Simulation summary

We ran r²SCAN on F$_{10}$Sr$_3$Zr (Cmcm) and found that its calculated E$_g$ is 6.65 eV.
When CoSi$_2$W$_4$ (Cmmm) is calculated with r²SCAN, the calculated E$_g$ is 0.00 eV.
When La$_4$Pd$_2$Te$_8$Th (I$\bar{4}$) is calculated with HSE, the calculated E$_g$ is 1.52 eV.
We ran r²SCAN on GeSb (R$\bar{3}$m) and found that its calculated E$_g$ is 0.00 eV.